Calculations on BaIr4In6(001) (I-42m, #121) (9.9 Å thin film) with r²SCAN+SOC yield a mean density of states in a window of roughly ±0.2 eV centred on E_F of 0.688 states/eV per atom.
With PBEsol, we obtain for PuGe3(111) (Pm-3m, #221) (7.2 Å thin film) (remark: not the ground state) a vacuum work function of 4.0 eV.
Calculations on Ti3Ir2NiAl3 (P-62m, #189) with PBEsol yield a mean density of states in a window of roughly ±0.4 eV centred on E_F of 0.497 states/eV per atom.
With DD-r²SCANH, we obtain for a P substitutional on S (P_S) in zinc gallium sulfide (P-42m, #111) (substitution level 1/16) a calculated largest gap near E_F of 2.426 eV, a calculated energy separation between the highest filled and lowest empty states of 2.426 eV, a total magnetic moment per cell of 1 Bohr magnetons and a highest spin magnetic moment among all atomic sites of 0.489 Bohr magnetons.
With PBEsol, we obtain for ScZrP2 (P4/mmm, #123) a mean density of states in a window of roughly ±0.2 eV centred on E_F of 0.342 states/eV per atom and a mean Fermi velocity ⟨v_F⟩ of 7.173 10⁵ m/s.
With AM05, we obtain for a Se substitutional on Bi (Se_Bi) in Rb2KAu3Bi2 (R-3m, #166) (substitution level 1/8) (remark: doubtful: it includes the strain energy of another functional's geometry) a substitution energy E_sub of -0.6 eV.
Calculations on TiNbMo4Ru2(11-20) (R-3m, #166) (4.4 Å thin film) with r²SCAN+D3(BJ)-ATM yield a vacuum work function of 4.4 eV.
Calculations on NbCoP(10-10) (P-62m, #189) (5.2 Å thin film) with HSE06 (remark: doubtful: it includes the strain energy of another functional's geometry) yield a surface energy γ of 2.9 J/m².
Calculations on NaLiH6Si4O12 (Cc, #9) with PBEsol yield a static ε_r of 6.
Calculations on Ni3In(10-10) (P63/mmc, #194) (13.7 Å thin film) with PBEsol yield a mean density of states in a window of roughly ±0.2 eV centred on E_F of 1.090 states/eV per atom, a near-E_F spin polarization of -39.48 % and a highest spin magnetic moment among all atomic sites of 0.373 Bohr magnetons.
Calculations on Ta2Mo9 (P-1) with PET-MAD-S 1.6 (machine-learned potential) (remark: without LO-TO splitting) yield a highest Γ-point phonon frequency of 226 cm⁻¹.
Calculations on Ta5Nb3C8 (R-3m, #166) with HISS yield a mean density of states in a window of roughly ±0.4 eV centred on E_F of 0.253 states/eV per atom.
With HISS, we obtain for In7NAs6 (R3m) a calculated energy separation between the highest filled and lowest empty states of 0.032 eV.
With BEEF-vdW, we obtain for a Sn substitutional on Sb (Sn_Sb) in Sc4CSb2 (I4/mmm, #139) (substitution level 1/10) (remark: doubtful: it includes the strain energy of another functional's geometry) a substitution energy E_sub of 0.3 eV.
Calculations on the (010) surface of Cu2SnS3 (Imm2) (22.8 Å film) with r²SCAN+SOC yield a vacuum work function of 4.8 eV.
With r²SCAN+D3(BJ), we obtain for Sb substituting for Te (site 1 of 3) in TiPt2Se3Te3 (P3m1) (1 in 12) a substitution energy E_sub of 0.2 eV.
Calculations on a neutral Nb vacancy (V_Nb) in NbIrNi4 (F-43m, #216) (24 atoms/cell) with AM05 yield a mean density of states in a window of roughly ±0.4 eV centred on E_F of 1.459 states/eV per atom, a near-E_F spin polarization of -17.38 %, a total magnetic moment per cell of 5.035 Bohr magnetons and a highest spin magnetic moment among all atomic sites of 0.276 Bohr magnetons.
With PBEsol, we obtain for Rh3NiB2(100) (C2/m, #12) (16.4 Å thin film) a mean density of states in a window of roughly ±0.2 eV centred on E_F of 0.805 states/eV per atom.
With HISS, we obtain for TaMoNiAl(110) (F-43m, #216) (4.3 Å thin film) a calculated band gap E_g of 0.0 eV.
With HSE06, we obtain for CuAuLi8 (I41/a, #88) (remark: doubtful: it includes the strain energy of another functional's geometry) an E_form of -0.1 eV per atom.
Calculations on TaPt2 (Cmcm, #63) with OFR2 yield a mean density of states in a window of roughly ±0.2 eV centred on E_F of 0.383 states/eV per atom.
Calculations on a free-standing 2D crystal of TaW2S3Se3 (Cm, #8) (2 ML) with HSE06+D3(BJ) (remark: doubtful) yield a vacuum work function of 5.4 eV.
Calculations on a free-standing 2D crystal of GaSBr (Pmn21, #31) (2 ML) with r²SCAN+D3(BJ) yield a mean nearest-neighbour distance of 2.284 angstrom, a z_max − z_min of the atomic positions of 13.76 angstrom and an average interlayer spacing of 7.940 angstrom.
With r²SCAN+D3(BJ), we obtain for NbS2 (Cmcm) an a-axis lattice constant of 3.329 angstrom, a cell length b of 5.768 angstrom, a c lattice constant of 11.93 angstrom, a density ρ of 4.553 g cm⁻³, a mean nearest-neighbour distance of 2.469 angstrom and a mean nearest-neighbour (NN) distance of niobium for a coordination number of 6 of 2.470 angstrom. Experimentally, NbS2 (rhombohedral, R3m) has a density of 4.4 g/cm³ (298 K).
With PBEsol, we obtain for a neutral Rh vacancy (next to 2 Pt, 6 Rh and 4 V) in VRh2Pt (Ama2) (32-atom cell) a mean density of states in a window of roughly ±0.4 eV centred on E_F of 0.818 states/eV per atom.
Calculations on the (100) surface of MgZnO2 (Pmma) (10.6 Å film) with LDA yield an electron affinity χ of 3.2 eV.
With TASK, we obtain for Zr6N5(110) (C2/m, #12) (13.9 Å thin film) a mean density of states in a window of roughly ±0.2 eV centred on E_F of 0.378 states/eV per atom.
With r2SCAN, we obtain for a Ta substitutional on Sc (Ta_Sc) (site 2 of 2) in MgSc4In3 (Pmma, #51) (substitution level 1/16) an a-axis lattice constant of 10.24 angstrom, a cell length b of 6.456 angstrom, a c lattice constant of 5.332 angstrom, an average nearest-neighbor distance at the 12-coordinate dopant site of 3.107 angstrom and a volume change per atom of -1.305 %.
Calculations on the (10-10) surface of AuIn (P63/mmc) (7.4 Å film) with HISS+SOC (remark: doubtful) yield a mean density of states in a window of roughly ±0.2 eV centred on E_F of 0.354 states/eV per atom.
Calculations on an O substitutional on N (O_N) in TiMoN2 (P-3m1, #164) (substitution level 1/18) with r2SCAN yield an a-axis lattice constant of 2.860 angstrom, a c lattice constant of 5.558 angstrom, an average nearest-neighbor distance at the 6-coordinate dopant site of 2.204 angstrom and a volume change per atom of 0.071 %.
Calculations on MoIr2Al (P4/mmm, #123) with r²SCAN+SOC yield an E_form of -0.7 eV per atom.
With HSE06, we obtain for tetragonal caesium pertechnetate(100) (9.0 Å thin film) an electron affinity χ of 3.7 eV.